Calculated properties

Compound  Case  Theory  Remark  Result
gas-phase proton-transfer reaction SiF(CH₃)₃ + HF → SiF₂(CH₃)₂ + CH₄  -  ωB97M-V//ωB97X-D3(BJ)  -  reaction enthalpy at 298 K -157.1 kJ/mol; Gibbs energy of reaction at 100 °C and 1 bar -156.6 kJ/mol; Gibbs energy of reaction at 200 °C and 1 bar -156.1 kJ/mol; Gibbs energy of reaction at 300 °C and 1 bar -155.4 kJ/mol; Gibbs energy of reaction at 400 °C and 1 bar -154.5 kJ/mol
GaN  vacancy–F defect pair (V_Ga–Fᵢ), total magnetization (μB): 1 for q = -1, 0 for q = -2  DD-r²SCAN  -  transition level above valence band (-1/-2) 2.27 eV; transition level below conduction band (-1/-2) 1.42 eV
Pt(111), with a quarter layer of O in fcc hollows (2×2)  etch step *Pt + *OH + HBr(g) → *Pt-Br + H2O(g) (HBr turning OH into H2O; once the site has reacted with 1 HBr), surface unit cell of 1.07 nm²  r²SCAN+rVV10  its electronic state is in doubt  length of the new Pt-Br bond in the product 2.55 Å
initial complex of Sn(CH₃)₄ with AlCl₃ on the gas-phase ligand-exchange pathway to Sn(CH₃)₃Cl + Al(CH₃)Cl₂  singlet spin state  ωB97X-D3(BJ)  -  entropy at 298 K and 1 bar relative to the separated reactants -151.1 J/(mol K); total Hirshfeld charge on the first reactant's atoms 0.30 e